{"formula": "SrCa2SSe2", "sg": "Immm", "case": "-1.2% biaxial strain in the (001) plane", "xc": "PET-MAD-S 1.6 (machine-learned potential)", "remark": "without LO-TO splitting", "maximum zone-center phonon frequency (no LO-TO splitting) [cm⁻¹]": 236}
{"formula": "Sr2CaMg3", "sg": "P4/mmm", "xc": "DFT-LDA", "average DOS within approximately ±0.2 eV of the Fermi level [states/eV per atom]": 0.890}